| Compound | Symmetry | Method | Average volume per atom [A^3/atom] |
|---|---|---|---|
| AuGaCl4 | C2/m, no. 12 | PBE+D3(BJ) | 23.6 |